Computed values

r²SCAN+rVV10 gives the (011) face of γ-salt of tartar (remark: perhaps lowered by a distortion) a surface energy σ of 0.46 J/m².